Relaxed structures from a DFT study of Si on Ge's site at the Lomer edge dislocation in Ge (Fd-3m)

They can include metastable forms and reference structures, such as a clean host or a free molecule. Learned potentials proposed many of the starting structures, and made any amorphous part.

The defect in the dipole's cell (Ge559Si), relaxed in r2SCAN:
560
Lattice="19.962 -20.1924 -2.0262 19.9653 20.1924 1.9898 0 0 16.0607" pbc="T T T"
Ge 20.046 -18.036 -0.018
Ge 18.169 -16.55 -0.018
Ge 22.151 -16.592 -0.021
Ge 20.487 -12.272 -0.019
Ge 24.499 -12.271 -0.024
Ge 16.584 -12.211 -0.014
Ge 12.656 -12.086 -0.012
Ge 10.643 -10.763 -0.01
Ge 14.66 -10.764 -0.013
Ge 18.557 -10.793 -0.016
Ge 22.497 -10.821 -0.022
Ge 26.568 -10.847 -0.026
Ge 8.646 -6.773 -0.008
Ge 12.641 -6.771 -0.012
Ge 16.517 -6.608 -0.014
Ge 20.392 -6.492 -0.02
Ge 24.426 -6.452 -0.024
Ge 28.558 -6.306 -0.027
Ge 32.662 -6.307 -0.03
Ge 10.643 -5.474 -0.01
Ge 6.783 -5.265 -0.008
Ge 14.505 -5.264 -0.012
Ge 18.353 -5.057 -0.017
Ge 22.333 -5.034 -0.021
Ge 26.398 -4.956 -0.025
Ge 34.819 -4.957 -0.032
Ge 30.609 -4.774 -0.028
Ge 9.398 -1.311 -0.009
Ge 11.89 -1.31 -0.01
Ge 5.635 -0.824 -0.004
Ge 15.652 -0.82 -0.016
Ge 1.604 -0.748 -0.002
Ge 19.685 -0.746 -0.018
Ge 23.725 -0.693 -0.021
Ge 37.493 -0.694 -0.035
Ge 27.829 -0.553 -0.024
Ge 33.388 -0.553 -0.032
Ge 19.683 -19.445 1.989
Ge 22.333 -15.158 1.987
Ge 18.353 -15.133 1.99
Ge 20.392 -13.699 1.988
Ge 24.423 -13.738 1.984
Ge 16.516 -13.582 1.994
Ge 10.64 -9.426 1.998
Ge 14.659 -9.424 1.994
Ge 18.557 -9.398 1.992
Ge 22.498 -9.369 1.985
Ge 26.571 -9.343 1.982
Ge 30.612 -9.334 1.979
Ge 8.625 -8.103 2
Ge 12.653 -8.102 1.996
Ge 16.584 -7.979 1.993
Ge 20.486 -7.919 1.989
Ge 24.5 -7.919 1.984
Ge 28.584 -7.826 1.98
Ge 10.644 -4.173 1.998
Ge 6.87 -3.904 2
Ge 14.419 -3.903 1.996
Ge 18.17 -3.64 1.99
Ge 22.153 -3.6 1.986
Ge 26.268 -3.493 1.982
Ge 34.951 -3.494 1.976
Ge 30.61 -3.238 1.979
Ge 8.872 -2.598 1.998
Ge 12.416 -2.599 1.998
Ge 5.191 -2.221 2.003
Ge 16.096 -2.218 1.992
Ge 20.047 -2.154 1.99
Ge 24.068 -2.111 1.987
Ge 37.149 -2.112 1.972
Ge 28.238 -1.969 1.983
Ge 32.979 -1.969 1.975
Ge 8.274 1.971 2.001
Ge 13.016 1.972 1.994
Ge 4.105 2.111 2.005
Ge 17.186 2.114 1.99
Ge 21.207 2.157 1.987
Ge 25.157 2.221 1.985
Ge 36.061 2.22 1.974
Ge 28.836 2.604 1.98
Ge 32.381 2.6 1.98
Ge 10.644 3.24 1.998
Ge 6.302 3.496 2.001
Ge 14.987 3.497 1.995
Ge 19.101 3.603 1.991
Ge 23.083 3.643 1.987
Ge 26.832 3.908 1.982
Ge 34.383 3.905 1.978
Ge 30.609 4.176 1.98
Ge 8.621 7.828 1.999
Ge 12.674 7.829 1.997
Ge 16.76 7.928 1.998
Ge 20.768 7.923 1.988
Ge 24.664 7.989 1.988
Ge 28.597 8.105 1.982
Ge 10.646 9.336 1.998
Ge 14.686 9.347 1.995
Ge 18.763 9.38 1.997
Ge 22.689 9.41 1.99
Ge 26.592 9.428 1.983
Ge 24.737 13.584 1.985
Ge 16.831 13.74 1.994
Ge 20.859 13.674 2.024
Ge 18.927 15.15 1.995
Ge 22.892 15.124 1.993
Ge 20.046 -18.037 3.997
Ge 18.169 -16.551 3.997
Ge 22.151 -16.592 3.994
Ge 20.487 -12.272 3.996
Ge 24.499 -12.271 3.991
Ge 16.584 -12.211 4.001
Ge 12.657 -12.087 4.003
Ge 10.643 -10.763 4.005
Ge 14.66 -10.764 4.002
Ge 18.557 -10.793 3.999
Ge 22.497 -10.821 3.993
Ge 26.568 -10.847 3.99
Ge 8.646 -6.773 4.007
Ge 12.64 -6.771 4.003
Ge 16.517 -6.608 4.001
Ge 20.392 -6.492 3.996
Ge 24.426 -6.452 3.991
Ge 28.558 -6.306 3.988
Ge 32.662 -6.307 3.985
Ge 10.642 -5.474 4.005
Ge 6.782 -5.265 4.007
Ge 14.505 -5.265 4.003
Ge 18.353 -5.057 3.998
Ge 22.333 -5.034 3.994
Ge 26.398 -4.956 3.99
Ge 34.819 -4.957 3.983
Ge 30.609 -4.774 3.986
Ge 9.398 -1.311 4.006
Ge 11.89 -1.31 4.005
Ge 5.635 -0.824 4.011
Ge 15.652 -0.82 3.999
Ge 1.604 -0.748 4.012
Ge 19.685 -0.746 3.997
Ge 23.726 -0.693 3.994
Ge 37.493 -0.693 3.979
Ge 27.83 -0.553 3.991
Ge 33.388 -0.553 3.983
Ge 7.863 0.554 4.009
Ge 13.424 0.557 4.002
Ge 3.76 0.693 4.013
Ge 17.528 0.696 3.998
Ge 21.568 0.749 3.995
Ge 25.601 0.824 3.993
Ge 35.617 0.823 3.981
Ge 29.362 1.314 3.987
Ge 31.854 1.313 3.987
Ge 10.646 4.777 4.006
Ge 6.435 4.958 4.009
Ge 14.857 4.96 4.002
Ge 18.922 5.037 3.998
Ge 22.9 5.061 3.994
Ge 26.747 5.269 3.989
Ge 34.47 5.267 3.985
Ge 30.61 5.477 3.987
Ge 8.593 6.309 4.007
Ge 12.697 6.309 4.004
Ge 16.83 6.456 4.001
Ge 20.861 6.496 3.997
Ge 24.735 6.613 3.991
Ge 28.611 6.775 3.989
Ge 32.606 6.775 3.985
Ge 18.791 10.848 3.999
Ge 22.664 10.819 3.992
Ge 26.585 10.767 3.991
Ge 14.694 10.85 4.003
Ge 24.659 12.213 3.991
Ge 16.766 12.273 4
Si 20.768 12.271 3.997
Ge 12.677 12.367 4.004
Ge 23.083 16.548 3.995
Ge 19.101 16.591 3.998
Ge 21.206 18.035 3.995
Ge 19.683 -19.446 6.004
Ge 22.333 -15.158 6.002
Ge 18.353 -15.133 6.006
Ge 20.392 -13.699 6.003
Ge 24.423 -13.738 5.999
Ge 16.516 -13.582 6.009
Ge 10.644 -9.427 6.013
Ge 14.66 -9.424 6.009
Ge 18.558 -9.399 6.007
Ge 22.498 -9.369 6.001
Ge 26.569 -9.343 5.997
Ge 30.609 -9.334 5.994
Ge 8.631 -8.103 6.015
Ge 12.656 -8.102 6.011
Ge 16.585 -7.979 6.009
Ge 20.486 -7.919 6.004
Ge 24.499 -7.919 5.999
Ge 28.582 -7.826 5.996
Ge 10.643 -4.173 6.013
Ge 6.87 -3.905 6.015
Ge 14.419 -3.903 6.011
Ge 18.17 -3.64 6.005
Ge 22.153 -3.6 6.002
Ge 26.268 -3.493 5.997
Ge 34.951 -3.495 5.991
Ge 30.61 -3.238 5.994
Ge 8.871 -2.598 6.013
Ge 12.416 -2.599 6.013
Ge 5.188 -2.224 6.016
Ge 16.096 -2.217 6.007
Ge 20.047 -2.154 6.005
Ge 24.068 -2.111 6.002
Ge 37.151 -2.116 5.984
Ge 28.238 -1.969 5.998
Ge 32.979 -1.969 5.991
Ge 8.274 1.97 6.016
Ge 13.016 1.972 6.01
Ge 4.104 2.111 6.02
Ge 17.186 2.114 6.005
Ge 21.207 2.157 6.002
Ge 25.157 2.221 6
Ge 36.061 2.22 5.989
Ge 28.836 2.603 5.995
Ge 32.381 2.6 5.995
Ge 10.644 3.24 6.013
Ge 6.302 3.496 6.016
Ge 14.987 3.497 6.01
Ge 19.101 3.603 6.005
Ge 23.083 3.643 6.002
Ge 26.833 3.907 5.997
Ge 34.383 3.905 5.993
Ge 30.609 4.176 5.995
Ge 8.621 7.828 6.014
Ge 12.673 7.829 6.011
Ge 16.759 7.927 6.005
Ge 20.769 7.924 6.003
Ge 24.664 7.988 5.996
Ge 28.597 8.105 5.997
Ge 10.646 9.336 6.013
Ge 14.687 9.346 6.01
Ge 18.762 9.379 6.001
Ge 22.692 9.409 5.994
Ge 26.592 9.428 5.998
Ge 24.737 13.583 5.998
Ge 16.831 13.74 6.007
Ge 20.859 13.676 5.971
Ge 22.893 15.125 5.996
Ge 18.925 15.15 5.999
Ge 20.046 -18.038 8.012
Ge 18.169 -16.551 8.012
Ge 22.151 -16.593 8.009
Ge 20.487 -12.272 8.011
Ge 24.499 -12.271 8.006
Ge 16.585 -12.211 8.016
Ge 12.657 -12.087 8.018
Ge 10.644 -10.763 8.02
Ge 14.66 -10.764 8.017
Ge 18.557 -10.793 8.014
Ge 22.497 -10.821 8.008
Ge 26.568 -10.847 8.005
Ge 8.647 -6.773 8.023
Ge 12.641 -6.771 8.018
Ge 16.517 -6.608 8.016
Ge 20.392 -6.492 8.011
Ge 24.425 -6.451 8.006
Ge 28.557 -6.306 8.003
Ge 32.66 -6.307 8.001
Ge 10.643 -5.474 8.021
Ge 6.783 -5.266 8.023
Ge 14.505 -5.264 8.018
Ge 18.353 -5.057 8.013
Ge 22.333 -5.034 8.01
Ge 26.398 -4.956 8.005
Ge 34.818 -4.957 7.998
Ge 30.608 -4.774 8.002
Ge 9.398 -1.311 8.021
Ge 11.89 -1.31 8.02
Ge 5.633 -0.826 8.025
Ge 15.652 -0.82 8.014
Ge 1.604 -0.749 8.027
Ge 19.685 -0.746 8.013
Ge 23.725 -0.693 8.009
Ge 37.494 -0.697 7.993
Ge 27.829 -0.553 8.006
Ge 33.388 -0.553 7.998
Ge 7.862 0.553 8.023
Ge 13.424 0.557 8.017
Ge 3.76 0.693 8.027
Ge 17.528 0.696 8.013
Ge 21.568 0.749 8.01
Ge 25.601 0.824 8.008
Ge 35.618 0.821 7.995
Ge 29.362 1.314 8.002
Ge 31.854 1.313 8.002
Ge 10.646 4.776 8.021
Ge 6.435 4.958 8.024
Ge 14.858 4.961 8.016
Ge 18.921 5.037 8.012
Ge 22.9 5.061 8.009
Ge 26.745 5.271 8.003
Ge 34.47 5.266 8.001
Ge 30.609 5.477 8.002
Ge 8.593 6.309 8.022
Ge 12.697 6.309 8.019
Ge 16.831 6.458 8.013
Ge 20.861 6.495 8.011
Ge 24.733 6.615 8.004
Ge 28.611 6.775 8.004
Ge 32.606 6.775 8
Ge 18.757 10.823 8.014
Ge 22.695 10.795 8.007
Ge 26.593 10.767 8.006
Ge 14.686 10.85 8.018
Ge 24.667 12.213 8.006
Ge 16.755 12.273 8.015
Ge 20.765 12.273 8.002
Ge 12.672 12.367 8.019
Ge 23.078 16.544 8.006
Ge 19.105 16.586 8.009
Ge 21.206 18.036 8.009
Ge 19.683 -19.446 10.02
Ge 22.333 -15.158 10.017
Ge 18.353 -15.133 10.021
Ge 20.392 -13.7 10.018
Ge 24.423 -13.739 10.014
Ge 16.516 -13.583 10.024
Ge 10.645 -9.427 10.028
Ge 14.661 -9.424 10.024
Ge 18.558 -9.398 10.022
Ge 22.498 -9.369 10.016
Ge 26.569 -9.343 10.012
Ge 30.608 -9.334 10.01
Ge 8.631 -8.103 10.03
Ge 12.656 -8.102 10.026
Ge 16.585 -7.979 10.024
Ge 20.486 -7.919 10.019
Ge 24.499 -7.919 10.014
Ge 28.582 -7.826 10.011
Ge 10.644 -4.173 10.028
Ge 6.87 -3.905 10.03
Ge 14.419 -3.903 10.026
Ge 18.17 -3.639 10.02
Ge 22.153 -3.599 10.017
Ge 26.268 -3.493 10.013
Ge 34.951 -3.495 10.006
Ge 30.61 -3.238 10.01
Ge 8.871 -2.598 10.029
Ge 12.416 -2.599 10.028
Ge 5.19 -2.221 10.034
Ge 16.096 -2.217 10.022
Ge 20.047 -2.154 10.02
Ge 24.068 -2.11 10.017
Ge 37.149 -2.112 10.002
Ge 28.238 -1.968 10.014
Ge 32.979 -1.97 10.006
Ge 8.272 1.97 10.031
Ge 13.016 1.973 10.024
Ge 4.104 2.11 10.036
Ge 17.186 2.114 10.02
Ge 21.207 2.158 10.017
Ge 25.157 2.221 10.015
Ge 36.062 2.218 10.004
Ge 28.836 2.604 10.009
Ge 32.38 2.6 10.01
Ge 10.643 3.239 10.028
Ge 6.302 3.495 10.031
Ge 14.987 3.498 10.024
Ge 19.1 3.603 10.02
Ge 23.083 3.643 10.017
Ge 26.832 3.908 10.011
Ge 34.383 3.904 10.008
Ge 30.609 4.176 10.01
Ge 8.62 7.828 10.03
Ge 12.672 7.828 10.027
Ge 16.755 7.922 10.023
Ge 20.767 7.922 10.018
Ge 24.667 7.983 10.014
Ge 28.597 8.105 10.012
Ge 10.645 9.336 10.028
Ge 14.684 9.345 10.025
Ge 18.756 9.372 10.022
Ge 22.695 9.402 10.015
Ge 26.592 9.427 10.013
Ge 24.737 13.583 10.014
Ge 16.83 13.739 10.023
Ge 20.86 13.699 10.015
Ge 22.898 15.132 10.017
Ge 18.92 15.157 10.02
Ge 20.046 -18.037 12.028
Ge 18.169 -16.551 12.028
Ge 22.151 -16.592 12.025
Ge 20.487 -12.272 12.027
Ge 24.499 -12.271 12.022
Ge 16.585 -12.211 12.031
Ge 12.657 -12.087 12.033
Ge 10.644 -10.763 12.035
Ge 14.66 -10.764 12.032
Ge 18.557 -10.793 12.03
Ge 22.497 -10.821 12.023
Ge 26.568 -10.847 12.02
Ge 8.647 -6.773 12.037
Ge 12.641 -6.771 12.034
Ge 16.517 -6.608 12.032
Ge 20.392 -6.491 12.026
Ge 24.425 -6.452 12.022
Ge 28.557 -6.306 12.018
Ge 32.66 -6.307 12.016
Ge 10.643 -5.474 12.036
Ge 6.783 -5.266 12.038
Ge 14.505 -5.264 12.033
Ge 18.353 -5.057 12.028
Ge 22.333 -5.034 12.025
Ge 26.398 -4.956 12.021
Ge 34.818 -4.957 12.014
Ge 30.608 -4.774 12.017
Ge 9.398 -1.311 12.036
Ge 11.89 -1.31 12.036
Ge 5.633 -0.826 12.043
Ge 15.652 -0.82 12.03
Ge 1.604 -0.749 12.044
Ge 19.685 -0.745 12.028
Ge 23.726 -0.692 12.025
Ge 37.493 -0.696 12.011
Ge 27.829 -0.552 12.021
Ge 33.388 -0.553 12.014
Ge 7.862 0.554 12.04
Ge 13.424 0.557 12.032
Ge 3.759 0.693 12.044
Ge 17.528 0.697 12.028
Ge 21.568 0.75 12.025
Ge 25.601 0.825 12.023
Ge 35.618 0.822 12.013
Ge 29.361 1.316 12.018
Ge 31.853 1.313 12.017
Ge 10.645 4.776 12.036
Ge 6.435 4.958 12.039
Ge 14.856 4.959 12.032
Ge 18.92 5.037 12.028
Ge 22.9 5.06 12.024
Ge 26.747 5.268 12.02
Ge 34.47 5.266 12.015
Ge 30.61 5.477 12.017
Ge 8.593 6.309 12.037
Ge 12.696 6.309 12.034
Ge 16.828 6.455 12.031
Ge 20.861 6.494 12.027
Ge 24.735 6.612 12.021
Ge 28.612 6.774 12.019
Ge 32.607 6.775 12.015
Ge 14.685 10.849 12.033
Ge 18.756 10.823 12.03
Ge 22.696 10.796 12.023
Ge 26.593 10.767 12.021
Ge 24.668 12.213 12.022
Ge 16.754 12.273 12.031
Ge 20.766 12.273 12.027
Ge 12.671 12.367 12.034
Ge 23.083 16.549 12.026
Ge 19.102 16.591 12.028
Ge 21.206 18.036 12.026
Ge 19.683 -19.445 14.035
Ge 22.333 -15.158 14.033
Ge 18.353 -15.133 14.036
Ge 20.392 -13.699 14.034
Ge 24.423 -13.738 14.029
Ge 16.516 -13.582 14.039
Ge 10.644 -9.427 14.043
Ge 14.661 -9.424 14.04
Ge 18.558 -9.399 14.037
Ge 22.498 -9.369 14.031
Ge 26.569 -9.343 14.027
Ge 30.609 -9.334 14.025
Ge 8.631 -8.103 14.045
Ge 12.656 -8.102 14.041
Ge 16.585 -7.979 14.039
Ge 20.486 -7.919 14.034
Ge 24.499 -7.919 14.029
Ge 28.582 -7.826 14.026
Ge 10.643 -4.173 14.043
Ge 6.87 -3.904 14.045
Ge 14.419 -3.903 14.041
Ge 18.17 -3.639 14.035
Ge 22.153 -3.599 14.032
Ge 26.268 -3.493 14.028
Ge 34.951 -3.495 14.022
Ge 30.61 -3.238 14.025
Ge 8.871 -2.598 14.044
Ge 12.416 -2.599 14.043
Ge 16.096 -2.217 14.038
Ge 20.047 -2.154 14.035
Ge 24.068 -2.11 14.032
Ge 37.151 -2.115 14.02
Ge 28.238 -1.968 14.028
Ge 32.979 -1.969 14.021
Ge 8.274 1.971 14.047
Ge 13.017 1.973 14.041
Ge 17.186 2.114 14.036
Ge 21.207 2.158 14.033
Ge 25.157 2.222 14.031
Ge 36.061 2.22 14.02
Ge 28.835 2.605 14.026
Ge 32.38 2.6 14.025
Ge 10.644 3.24 14.044
Ge 6.302 3.495 14.047
Ge 14.987 3.498 14.041
Ge 19.1 3.603 14.036
Ge 23.083 3.644 14.033
Ge 26.832 3.909 14.029
Ge 34.383 3.905 14.023
Ge 30.609 4.176 14.025
Ge 8.62 7.828 14.045
Ge 12.672 7.828 14.042
Ge 16.755 7.922 14.039
Ge 20.767 7.922 14.033
Ge 24.668 7.983 14.029
Ge 28.597 8.105 14.027
Ge 10.645 9.336 14.043
Ge 14.684 9.345 14.041
Ge 18.756 9.371 14.037
Ge 22.695 9.401 14.03
Ge 26.592 9.427 14.029
Ge 24.737 13.583 14.03
Ge 16.83 13.74 14.039
Ge 20.861 13.7 14.04
Ge 22.899 15.133 14.034
Ge 18.92 15.158 14.036
Ge 5.188 -2.224 14.051
Ge 4.104 2.111 14.051
Ge 13.424 0.557 16.048
Ge 17.528 0.696 16.044
Ge 21.568 0.749 16.04
Ge 25.601 0.824 16.038
Ge 35.617 0.823 16.027
Ge 29.362 1.315 16.033
Ge 31.854 1.313 16.033
Ge 14.858 4.962 16.049
Ge 18.921 5.037 16.044
Ge 22.9 5.061 16.04
Ge 26.744 5.271 16.037
Ge 34.47 5.267 16.031
Ge 30.609 5.477 16.033
Ge 16.831 6.459 16.049
Ge 20.861 6.495 16.042
Ge 24.732 6.616 16.04
Ge 28.611 6.775 16.035
Ge 32.606 6.775 16.031
Ge 18.757 10.823 16.044
Ge 22.695 10.795 16.037
Ge 26.593 10.767 16.036
Ge 14.686 10.85 16.048
Ge 24.668 12.213 16.038
Ge 16.755 12.273 16.047
Ge 12.672 12.367 16.05
Ge 23.078 16.544 16.046
Ge 19.104 16.586 16.048
Ge 21.206 18.035 16.042
Ge 7.863 0.555 16.054
Ge 3.76 0.693 16.058
Ge 10.646 4.777 16.051
Ge 6.435 4.958 16.055
Ge 8.593 6.309 16.052
Ge 12.697 6.309 16.05
Ge 20.765 12.272 16.051
